## Fe$_{3}$Co$_{4}$Pt$_{3}$Ni$_{2}$ [Pm], Au$_\text{Ni}$ defect (13-fold site), 1 in 6
DFT-r2SCAN results
energy of substitution: 0.67 eV